First-principles data

compound; symmetry; system; theory; remark; surface energy σ [J m-2]; measured
A7 elemental antimony; -; (112̄0) slab, 4.3 Å film; PET-MAD-S 1.6 (machine-learned potential); -; 0.30; -
Pb₃S₂Se; P3̄m1, No. 164; (112̄0) slab, 4.2 Å film; LAK; doubtful: it includes the strain energy of another functional's geometry; 0.18; -
Zn2HfSnO6; P21/c; (010) surface, 8.0 Å film; LDA; doubtful: it includes the strain energy of another functional's geometry; 1.64; -
α-titanium; P6₃/mmc, No. 194; (101̄0) slab, 12.7 Å film; PBE; -; 2.05; Ti (P63/mmc): mean surface energy = 1.7 J/m²
Ti2TaAl3; Pmmm; (110) surface, 4.6 Å film; RPBE; doubtful: it includes the strain energy of another functional's geometry; 1.78; -
Lu₂Pd₂In; P4/mbm, No. 127; (100) slab, 3.8 Å film; PET-OMat-S (machine-learned potential); -; 1.19; -
MgSnS₂; P4/mmm, No. 123; (110) slab, 8.4 Å film; LDA; doubtful: it includes the strain energy of another functional's geometry; 0.44; -
Ti₂NbCN₂; P3̄m1, No. 164; (101̄0) slab, 7.9 Å film; optB88-vdW; doubtful: it includes the strain energy of another functional's geometry; 2.89; -
Li4Ag2PbBi; R3m; (11-20) surface, 4.7 Å film; PET-OMAD-S (machine-learned potential); -; 0.51; -
NbSiC2; P63mc; (11-20) surface, 8.0 Å film; PBE; doubtful: it includes the strain energy of another functional's geometry; 1.66; -
GeCo; Pm3̄m, No. 221; (110) slab, 10.4 Å film; PET-OMat-S (machine-learned potential); -; 0.55; -
ScInGaN₃; P3m1, No. 156; (112̄0) slab, 6.3 Å film; PBEsol; -; 1.85; -
W₂MoGe₂Si₄; C2/m, No. 12; (010) slab, 9.1 Å film; PET-OMat-S (machine-learned potential); -; 1.80; -
M'-type lutetium orthotantalate; -; (010) slab, 5.4 Å film; r2SCAN; doubtful: it includes the strain energy of another functional's geometry; 0.74; -
In₄AlN₂Sb₃; R3m, No. 160; (112̄0) slab, 6.2 Å film; PBE; -; 0.26; -
layered LiTiO₂; -; (112̄0) slab, 5.8 Å film; PBEsol; -; 1.78; -